First-principles data

Calculations on La7LuSi8O28 [P1, No. 1] with DFT-r2SCAN yield a hole mass (harmonic mean over directions) of 2.532 m_e, a highest zone-centre vibration of the computed cell of 998.3 cm⁻¹ and an energy of mixing from Lu2Si2O7 and La2Si2O7 in the P43212 structure of 9.114 meV/atom.
Calculations on ZnSnWO6 [P-31c] with DFT-PBEsol (remark: doubtful) yield a hole mass (harmonic mean over directions) of 2.955 m_e.
With r²SCAN+rVV10, we obtain for SrSbO2Cl [P2_1/m, No. 11] a hole mass (harmonic mean over directions) of 1.331 m_e.
With DFT-PBEsol, we obtain for Sr2Sc2Ag2Te3Se3 [Amm2, No. 38] a hole mass (harmonic mean over directions) of 0.285 m_e, a median energy of the optical transitions of 3.439 eV and an energy of mixing from SrScAgTe3 and SrScAgSe3 in the Cmcm structure of 15.17 meV/atom.
With BEEF-vdW, we obtain for Cd2ZnS2Te [Cm] (remark: doubtful) a hole mass (harmonic mean over directions) of 0.612 m_e.
With DFT-r2SCAN, we obtain for Rb2Pt4Se3S3 [P1, No. 1] (remark: doubtful) a hole mass (harmonic mean over directions) of 1.347 m_e.
Calculations on AgInHfS3 [Cmcm] with rMS-RPBEl (remark: doubtful) yield a hole mass (harmonic mean over directions) of 0.417 m_e.
Calculations on TiSiO4 [P6_3mc, No. 186] with DFT-PBEsol (remark: doubtful) yield a hole mass (harmonic mean over directions) of 1.781 m_e.